First-principles data

Ag substituting for one Ru atom at a depth of 0.3 Å in Ru(10-11)
functional: BEEF-vdW on rescaled rev-vdW-DF2 geometries
remark: the same calculation in rev-vdW-DF2 missed its lab check on pure metals
substitutional energy of Ag at the Ru site (μ_Ag and μ_Ru from the pure solids): 0.32 eV
E_seg (vs. equivalent site 4.4 Å deep, negative when this site is preferred): -1.54 eV

substitutional Ir on the Si site 3.5 Å below the Ni-terminated δ-Ni2Si(100) surface, indexed with b < a < c
functional: rev-vdW-DF2
remark: this method missed its lab check on pure metals; the clean slab may be magnetic
substitutional energy of Ir at the Si site (μ_Ir and μ_Si from the pure solids): 2.75 eV

V substituted at the Ta position in non-crystalline Ta2N, mean value over the sites sampled
functional: PBEsol on r²SCAN geometries
remark: not checked against measurements; a learned potential made the glass
E_f of the substitutional defect relative to bulk V and bulk Ta: -0.14 eV

Pd in place of one Cu atom 2.1 Å below the Cu(111) surface
functional: RPBE on rescaled rev-vdW-DF2 geometries
remark: the same calculation in rev-vdW-DF2 missed its lab check on pure metals
substitutional energy of Pd at the Cu site (μ_Pd and μ_Cu from the pure solids): -0.38 eV
E_seg (vs. equivalent site 4.1 Å deep, negative when this site is preferred): 0.07 eV

hexagonal MoSi2(10-11), Si-terminated, with one Si at 0.6 Å depth replaced by Rh
functional: BEEF-vdW on rescaled rev-vdW-DF2 geometries
remark: the same calculation in rev-vdW-DF2 missed its lab check on pure metals
substitutional energy of Rh at the Si site (μ_Rh and μ_Si from the pure solids): 0.50 eV
E_seg (vs. equivalent site 4.5 Å deep, negative when this site is preferred): -0.97 eV

Zr substituted at the W position in non-crystalline W36Si14N50, mean value over the sites sampled
functional: DFT-r2SCAN
remark: not checked against measurements; a learned potential made the glass
E_f of the substitutional defect relative to bulk Zr and bulk W: -2.45 eV

H_Si in NiSi(010) (Ni/Si-terminated, site depth 5.0 Å), b < a < c convention, H at the vacancy's side, vacancy formation taken into account
functional: rev-vdW-DF2
remark: this method missed its lab check on pure metals
replacement energy of Si by H, with ½ H2(g) as the H source and solid Si as the Si reservoir: 1.57 eV

single Ru-for-Si substitution 3.4 Å under the mixed Si–Ti termination of TiSi(210), axes b < c < a
functional: BEEF-vdW on rescaled rev-vdW-DF2 geometries
remark: the same calculation in rev-vdW-DF2 missed its lab check on pure metals
substitutional energy of Ru at the Si site (μ_Ru and μ_Si from the pure solids): 1.45 eV
E_seg (vs. equivalent site 5.0 Å deep, negative when this site is preferred): -0.11 eV

Nb in place of one W atom 3.1 Å below the W(100) surface
functional: RPBE on rescaled rev-vdW-DF2 geometries
remark: the same calculation in rev-vdW-DF2 missed its lab check on pure metals
substitutional energy of Nb at the W site (μ_Nb and μ_W from the pure solids): -0.31 eV
E_seg (vs. equivalent site 4.6 Å deep, negative when this site is preferred): -0.13 eV

Ag substituted at the Ru position in non-crystalline Ru50Zr50, mean value over the sites sampled
functional: DFT-r2SCAN
remark: not checked against measurements; a learned potential made the glass
E_f of the substitutional defect relative to bulk Ag and bulk Ru: 0.69 eV

zirconium replacing one aluminum atom in the outermost layer of the (110) surface of RuAl terminated by aluminum and ruthenium
functional: BEEF-vdW on rescaled rev-vdW-DF2 geometries
remark: the same calculation in rev-vdW-DF2 missed its lab check on pure metals
substitutional energy of Zr at the Al site (μ_Zr and μ_Al from the pure solids): -0.42 eV
E_seg (vs. equivalent site 4.2 Å deep, negative when this site is preferred): -0.40 eV

Sn substituted at the Hf position in non-crystalline Hf41Si11N48, mean value over the sites sampled
functional: DFT-r2SCAN
remark: not checked against measurements; a learned potential made the glass
E_f of the substitutional defect relative to bulk Sn and bulk Hf: 4.28 eV

substitutional Ir at the Si site 1.4 Å below the Si-terminated (011) surface of MnP-type RhSi, indexed with b < a < c
functional: rev-vdW-DF2
remark: this method missed its lab check on pure metals
substitutional energy of Ir at the Si site (μ_Ir and μ_Si from the pure solids): 3.13 eV
E_seg (vs. equivalent site 4.2 Å deep, negative when this site is preferred): -0.59 eV

substitutional Pt at a lattice site 2.0 Å below the ferromagnetic Ni(111) surface
functional: BEEF-vdW on rescaled rev-vdW-DF2 geometries
remark: the same calculation in rev-vdW-DF2 missed its lab check on pure metals
reaction energy for substituting Pt for Ni, consuming solid Pt and forming ferromagnetic solid Ni: -0.03 eV
E_seg (vs. equivalent site 4.0 Å deep, negative when this site is preferred): 0.09 eV

K substituted at the Ti position in non-crystalline TiB2, mean value over the sites sampled
functional: PBEsol on r²SCAN geometries
remark: not checked against measurements; a learned potential made the glass
E_f of the substitutional defect relative to bulk K and bulk Ti: 6.39 eV

V substituted at the Nb position in non-crystalline Ni60Nb40, mean value over the sites sampled
functional: RPBE on r²SCAN geometries
remark: not checked against measurements; a learned potential made the glass; only 2 sites gave a value
E_f of the substitutional defect relative to bulk V and bulk Nb: 0.36 eV

Ag substituted at the Ta position in non-crystalline Ta39Al14N47, mean value over the sites sampled
functional: PBEsol on r²SCAN geometries
remark: not checked against measurements; a learned potential made the glass
E_f of the substitutional defect relative to bulk Ag and bulk Ta: 2.86 eV

Si-terminated TaSi2(10-12) with one Ta atom 4.2 Å below the surface replaced by Rh
functional: rev-vdW-DF2
remark: this method missed its lab check on pure metals
substitutional energy of Rh at the Ta site (μ_Rh and μ_Ta from the pure solids): 0.91 eV

Zr substituted at the Ti position in non-crystalline Ti42Si8N50, mean value over the sites sampled
functional: PBEsol on r²SCAN geometries
remark: not checked against measurements; a learned potential made the glass
E_f of the substitutional defect relative to bulk Zr and bulk Ti: 0.06 eV

H in place of one Rh atom 2.2 Å below the stepped Rh(211) surface, H sits at the side of the vacancy, whose formation is included
functional: rev-vdW-DF2
remark: this method missed its lab check on pure metals
replacement energy of Rh by H, with ½ H2(g) as the H source and solid Rh as the Rh reservoir: 1.00 eV
E_seg (vs. equivalent site 4.5 Å deep, negative when this site is preferred): -0.84 eV

Bi on Ta's site in amorphous Ta50Si20N30, mean over sites
functional: DFT-r2SCAN
remark: not checked against measurements; a learned potential made the glass
E_f of the substitutional defect relative to bulk Bi and bulk Ta: 3.86 eV

Ti in place of one Ni atom 1.4 Å below the Al-terminated NiAl(100) surface
functional: r²SCAN+rVV10 on rescaled rev-vdW-DF2 geometries
remark: the same calculation in rev-vdW-DF2 missed its lab check on pure metals; the clean slab may be magnetic; metastable, as a structure with a displaced host atom lies lower
reaction energy for substituting Ti for Ni, consuming solid Ti and forming ferromagnetic solid Ni: 1.41 eV

substitutional Nb at the Cu site 3.5 Å below the Al-terminated θ-CuAl2(001) surface
functional: r²SCAN+rVV10 on rescaled rev-vdW-DF2 geometries
remark: the same calculation in rev-vdW-DF2 missed its lab check on pure metals; a whole plane shifted sideways, so it may depend on the slab's size
substitutional energy of Nb at the Cu site (μ_Nb and μ_Cu from the pure solids): 1.76 eV

Nb on Zr's site in amorphous ZrB2, mean over sites
functional: PBEsol on r²SCAN geometries
remark: not checked against measurements; a learned potential made the glass
E_f of the substitutional defect relative to bulk Nb and bulk Zr: 0.47 eV

N-terminated ε-TaN(10-11) with one Ta atom 3.7 Å below the surface replaced by As
functional: r²SCAN+rVV10 on rescaled rev-vdW-DF2 geometries
remark: the same calculation in rev-vdW-DF2 missed its lab check on pure metals; metastable, as a structure with a displaced host atom lies lower
E_form(As_Ta) with respect to AsH3(g) − 3/2 H2(g) and solid Ta: 5.70 eV

Ga substituted at the Zr position in non-crystalline Ni50Zr50, mean value over the sites sampled
functional: PBEsol on r²SCAN geometries
remark: not checked against measurements; a learned potential made the glass; only 2 sites gave a value
E_f of the substitutional defect relative to bulk Ga and bulk Zr: -0.58 eV

Nb_Rh in RhAl(110) (Al/Rh-terminated, site depth 4.3 Å)
functional: RPBE on rescaled rev-vdW-DF2 geometries
remark: the same calculation in rev-vdW-DF2 missed its lab check on pure metals
substitutional energy of Nb at the Rh site (μ_Nb and μ_Rh from the pure solids): 3.10 eV

Be substituted at the Cu position in non-crystalline Cu50Ta50, mean value over the sites sampled
functional: RPBE on r²SCAN geometries
remark: not checked against measurements; a learned potential made the glass; only 2 sites gave a value
E_f of the substitutional defect relative to bulk Be and bulk Cu: -0.17 eV

Ir_Ti point defect 1.3 Å beneath the Al-terminated (110) surface of γ-TiAl, reference cell for Miller indices: 4 atoms
functional: BEEF-vdW on rescaled rev-vdW-DF2 geometries
remark: the same calculation in rev-vdW-DF2 missed its lab check on pure metals
substitutional energy of Ir at the Ti site (μ_Ir and μ_Ti from the pure solids): -1.01 eV
E_seg (vs. equivalent site 4.2 Å deep, negative when this site is preferred): -0.53 eV

Ge on Ni's site in amorphous Ni60Nb40, mean over sites
functional: PBEsol on r²SCAN geometries
remark: not checked against measurements; a learned potential made the glass; only 2 sites gave a value
E_f of the substitutional defect relative to bulk Ge and bulk Ni: -0.38 eV

one Ag_Ti substitutional defect at 4.2 Å depth under the TiN(100) surface
functional: rev-vdW-DF2
remark: this method missed its lab check on pure metals
substitutional energy of Ag at the Ti site (μ_Ag and μ_Ti from the pure solids): 6.91 eV

In substituted at the Ni position in non-crystalline Ni50Ta50, mean value over the sites sampled
functional: DFT-r2SCAN
remark: not checked against measurements; a learned potential made the glass; only 2 sites gave a value
E_f of the substitutional defect relative to bulk In and bulk Ni: 1.44 eV